Calculated properties

rhombohedral GaInMn2Ni4 in R-3m, ε = -3.6% along [1-100], all other strain components zero; PET-OMat-S (machine-learned potential); E_strained − E_unstrained: 14.30 meV per atom; longitudinal stress in uniaxial tension (+) or compression (−): -10.38 GPa